{"formula": "4H-SiC", "sg": "P63mc", "case": "defect pair of vanadium at the Si position and P at the C position, 4H polytype, charge +1, spin 1/2, on the quasi-cubic site of C and the quasi-cubic site of Si, about Cs symmetry, nucleus: C with 3 Si at 1.86 Å and 1 V at 1.96 Å, 1.96 Å from the atom with the most spin, mean of 2 alike", "xc": "r2SCAN on HSE06 geometries", "net spin on the atom (in its Voronoi cell) [electrons]": 0.012}
{"formula": "monoclinic HfO2", "sg": "P21/c", "case": "defect pair of an O-site vacancy and Nb at the Hf position (V(O)–Nb(Hf)), charge -3, spin 1, on the O site with 3 Hf at a mean 2.08 Å, about C1 symmetry, nucleus: Hf with 6 O at 2.06 to 2.36 Å, 2.87 Å from the atom with the most spin", "xc": "HSE", "remark": "the ground state is unsure", "net spin on the atom (in its Voronoi cell) [electrons]": 0.116, "net s spin on the atom (in its PAW sphere) [electrons]": 0.001, "net p spin on the atom (in its PAW sphere) [electrons]": 0.002, "net d spin on the atom (in its PAW sphere) [electrons]": 0.096}
{"formula": "Si-I", "case": "defect pair of Ni in an interstitial position and a substitutional Ga atom (Ni(i)–Ga(Si)), charge 0, spin 1/2, about Cs symmetry, nucleus: Si with 1 Ni at 2.33 Å, 3 Si at 2.34 to 2.37 Å and 1 Ga at 2.55 Å, 2.33 Å from the atom with the most spin, mean of 2 alike", "xc": "PBEsol on HSE06 geometries", "net spin on the atom (in its Voronoi cell) [electrons]": 0.064}
{"formula": "monoclinic ZrO2", "case": "defect pair of an O-site vacancy and Ti at the Zr position (V(O)–Ti(Zr)), charge +1, spin 1/2, on the O site with 3 Zr at a mean 2.09 Å, about C1 symmetry, nucleus: Ti with 6 O at 1.95 to 2.33 Å, part of the defect and with the most spin", "xc": "HSE", "net spin on the atom (in its Voronoi cell) [electrons]": 0.874, "net s spin on the atom (in its PAW sphere) [electrons]": 0.009, "net p spin on the atom (in its PAW sphere) [electrons]": 0.009, "net d spin on the atom (in its PAW sphere) [electrons]": 0.798}
{"formula": "A-La2O3", "case": "defect pair of F at the O position and Al at the La position (F(O)–Al(La)), charge 0, spin 1/2, on the O site with 6 La at a mean 2.73 Å, about C1 symmetry, nucleus: La with 7 O at 2.33 to 2.74 Å, 6.68 Å from the atom with the most spin", "xc": "r2SCAN on HSE06 geometries", "remark": "the cell is far too small for this state", "net spin on the atom (in its Voronoi cell) [electrons]": 0.006}
{"formula": "HfZrO4", "sg": "Pc", "case": "defect pair of a Hf-site vacancy and W at the Hf position (V(Hf)–W(Hf)), polar orthorhombic phase, Hf and Zr in alternate (001) planes, charge -3, spin 1/2, about C1 symmetry, nucleus: Zr with 7 O at 2.03 to 2.26 Å, 3.42 Å from the atom with the most spin", "xc": "DD-PBE0 on HSE06 geometries", "net spin on the atom (in its Voronoi cell) [electrons]": 0.008}